Computed values

| formula | space group | theory | result |
|---|---|---|---|
| BaSrGaGe (barium strontium gallium germanide) | Amm2, No. 38 | r2SCAN meta-GGA | per-atom electron population of the occupied Ge(4s) states 1.5; mean energy of the filled germanium 4s states measured from the Fermi level -7.76 eV; per-atom electron population of the occupied Ge(4p) states 3.6; mean energy of the filled germanium 4p states measured from the Fermi level -1.60 eV |
| intermetallic Yb5Pd2 | C2/c, No. 15 | r2SCAN meta-GGA | per-atom electron population of the occupied Yb(5d) states 1.5; mean energy of the filled ytterbium 5d states measured from the Fermi level -1.94 eV; per-atom electron population of the occupied Yb(4f) states 13.8; mean energy of the filled ytterbium 4f states measured from the Fermi level -0.29 eV; per-atom electron population of the occupied Pd(4d) states 9.3; mean energy of the filled palladium 4d states measured from the Fermi level -3.49 eV |
| CuPt-ordered In0.5Ga0.5Sb | R3m, No. 160 | r2SCAN+rVV10 | per-atom electron population of the occupied Sb(5s) states 1.4; mean energy of the filled antimony 5s states measured from the Fermi level -9.59 eV; per-atom electron population of the occupied Sb(5p) states 3.4; mean energy of the filled antimony 5p states measured from the Fermi level -2.85 eV |
| MnAl2O4 (manganese aluminum oxide) | Imma, No. 74 | r2SCAN+U | per-atom electron population of the occupied Mn(3d) states 5.2; mean energy of the filled manganese 3d states measured from the valence band edge -2.90 eV; per-atom electron population of the occupied Al(3p) states 0.7; mean energy of the filled aluminum 3p states measured from the valence band edge -6.39 eV; per-atom electron population of the occupied O(2p) states 5.2; mean energy of the filled oxygen 2p states measured from the valence band edge -5.20 eV |